Computed values

crystal  system  method  result
[NiCl(H2O)5]⁺(aq)  octahedral structure, 2S + 1 = 3  B3LYP-D4/C-PCM with no outer waters  bond distance d(O–H) for the H with the most positive atomic charge 0.971 Å; zero-point energy correction 326.0 kJ mol⁻¹; Ni coordination number 6
[Si(C2H3O2)2(OH)4]²⁻ dianion in the aqueous phase  octahedral, singlet, ligand bound by 2 carboxyl O; ligand, in any protonation state: acetate  B3LYP-D4/C-PCM with no outer waters  bond distance d(O–H) for the H with the most positive atomic charge 0.966 Å; zero-point energy correction 417.5 kJ mol⁻¹; Si coordination number 6
aqueous [Co(C2H8N2)(H2O)4]²⁺  octahedral, quartet, ligand bound by 2 amine N; ligand, in any protonation state: ethylenediamine  B3LYP-D4/C-PCM with no outer waters  bond distance d(O–H) for the H with the most positive atomic charge 0.971 Å; zero-point energy correction 557.2 kJ mol⁻¹; Co coordination number 6
aqueous [Hf(SO4)(OH)2(H2O)3]  distorted octahedral, singlet, ligand bound by 1 sulfuryl O; ligand, in any protonation state: sulfate  B3LYP-D4/C-PCM with no outer waters  bond distance d(O–H) for the H with the most positive atomic charge 0.972 Å; zero-point energy correction 300.7 kJ mol⁻¹; Hf coordination number 6
aqueous [Ru(C6H4NO2)(H2O)4]²⁺  octahedral, doublet, ligand bound by 1 carboxyl O and 1 ring N; ligand, in any protonation state: picolinate  B3LYP-D4/C-PCM with no outer waters  bond distance d(O–H) for the H with the most positive atomic charge 0.974 Å; zero-point energy correction 519.1 kJ mol⁻¹; Ru coordination number 6
[WO(O2)2(OH)2]²⁻ dianion in the aqueous phase  distorted pentagonal bipyramidal, singlet, ligand bound by 4 O; ligand, in any protonation state: peroxide  B3LYP-D4/C-PCM with no outer waters  bond distance d(O–H) for the H with the most positive atomic charge 0.969 Å; zero-point energy correction 104.4 kJ mol⁻¹; W coordination number 7
[Fe(C6H4NO2)(H2O)4]²⁺(aq)  octahedral, sextet, ligand bound by 1 carboxyl O and 1 ring N; ligand, in any protonation state: picolinate  B3LYP-D4/C-PCM with no outer waters  bond distance d(O–H) for the H with the most positive atomic charge 0.973 Å; zero-point energy correction 507.5 kJ mol⁻¹; Fe coordination number 6
[HfF2(OH)4]²⁻ dianion in the aqueous phase  octahedral structure, 2S + 1 = 1  B3LYP-D4/C-PCM with no outer waters  bond distance d(O–H) for the H with the most positive atomic charge 0.966 Å; zero-point energy correction 131.6 kJ mol⁻¹; Hf coordination number 6
[Ni(C6H5O2)(H2O)4]⁺(aq)  octahedral, triplet, ligand bound by 1 phenolic O and 1 phenolic OH, protonated at coordinated phenolic O; ligand, in any protonation state: catecholate  B3LYP-D4/C-PCM with no outer waters  bond distance d(O–H) for the H with the most positive atomic charge 0.971 Å; zero-point energy correction 516.5 kJ mol⁻¹; Ni coordination number 6
aqueous [In(NH3)2(OH)(H2O)3]²⁺  distorted octahedral, singlet  B3LYP-D4/C-PCM with no outer waters  bond distance d(O–H) for the H with the most positive atomic charge 0.973 Å; zero-point energy correction 425.8 kJ mol⁻¹; In coordination number 6
[MoCl4(H2O)2]⁻ in aqueous solution  octahedral, S = 3/2  B3LYP-D4/C-PCM with no outer waters  bond distance d(O–H) for the H with the most positive atomic charge 0.973 Å; zero-point energy correction 140.5 kJ mol⁻¹; Mo coordination number 6
[SrF(H2O)7]⁺(aq)  distorted square antiprismatic, singlet  B3LYP-D4/C-PCM with no outer waters  bond distance d(O–H) for the H with the most positive atomic charge 0.970 Å; zero-point energy correction 430.2 kJ mol⁻¹; Sr coordination number 8